Calculated properties

When W4Mo (Fmmm) (-1.5% biaxial strain in the (100) plane) is calculated with EAM (force field), the mean atomic volume is 15.6 Å³ per atom.
We ran MACE-MPA-0 (machine-learned potential) on Hg6S5Se (P-3m1) and found that its mean atomic volume is 22.3 Å³ per atom.